| compound | space group | functional | enthalpy of formation [eV atom⁻¹] |
|---|---|---|---|
| Na2HgBr4 | Cmmm | LDA | -1.40 |